Formula; System; Method; Remark; Ground-state Bader charge of W [e]; Q_Bader of W (final state, incl. core-hole charge) [e]; Highest minus lowest initial-state W 4f7/2 core-level shift (CLS) among like atoms [eV]
clean W(110); "surface W atom (bonded to 10 W, and to Al of the adsorbate; level with the adsorbate-free surface's top heavy atom; one of 2 alike) beside reacted AlCl3 (split into AlCl (on W) and 2 × Cl (on W)), coverage 0.88 per nm²"; r²SCAN on r²SCAN+rVV10 geometries; other products may be lower; -0.43; -1.06; 0.30